Calculated properties

Zr substituting for Hf (site 1 of 3) in Hf6TiN7 in I4/mmm (16.7% Zr) was studied in r2SCAN (remark: doubtful), where its lattice constant c equals 31.55 Å.
The neutral Se_Bi defect (site 2 of 2) in Bi₂Se₃ (bismuth(III) selenide) in P2₁/m, no. 11 (in the selenium-rich limit, using a cell of 40 atoms) was studied in PBEsol, where its formation energy equals 1.02 eV.
Within PBEsol, AtCd₄Cl₇ in P1, no. 1 is found to have a formation energy of -1.00 eV/atom.
the (101̄1) Cl₆Cr₂In surface in P3̄1m, no. 162 (d_slab = 12.7 Å) was studied in HSE06 (remark: doubtful), where its electron affinity equals 5.19 eV.
The (010) surface of Ga3AlAs2Sb2 in Cm (4.2 Å film) was studied in PBEsol, where its ionization potential equals 5.13 eV.
Within PBEsol, the neutral Ti_Al defect in Al₂NbTi in P4/mmm, no. 123 (32-atom cell, μ_i = μ_i(pure element)) is found to have a formation energy of 0.71 eV.
KVHFCl2 in Pmmm was studied in PET-OMat-S (machine-learned potential), where its volume equals 20.3 Å³/atom.
Within HSE06, YGa2AlN4 in Pmm2 is found to have a theoretical band gap of 2.86 eV.
As₂BiLa₄Te in P1̄, no. 2 was studied in PET-OMat-S (machine-learned potential), where its formation energy equals -1.44 eV/atom.
Ta3Nb2Fe in Cmmm was studied in MACE-MPA-0 (machine-learned potential) (remark: without LO-TO splitting), where its highest zone-center phonon equals 205 cm-1.
C₄NZr₅ in C2/m, no. 12 was studied in r2SCAN, where its density of states within about 0.4 eV of the Fermi level equals 0.161 states/eV per atom.
The Be_Sn defect in SnS₂ (tin disulfide) in I4₁/amd, no. 141 (substitution level 1/8) was studied in MACE-MPA-0 (machine-learned potential), where its substitution energy equals 0.88 eV.
Within PBEsol, the (110) CsCl-type RuV surface (d_slab = 12.6 Å) is found to have a work function of 4.75 eV.
the (101) BaGe₄Pd₄ surface in I4/m, no. 87 (d_slab = 8.3 Å) was studied in r2SCAN, where its surface energy equals 0.79 J/m2.
Within r2SCAN+rVV10, the (112̄0) Al₂CuHf₂Ni₃ surface in P3m1, no. 156 (d_slab = 10.2 Å) is found to have a surface energy of 2.51 J/m2.
Within MACE-MPA-0 (machine-learned potential), AlGaO₃ in P6₁, no. 169 is found to have a formation energy of -2.52 eV/atom.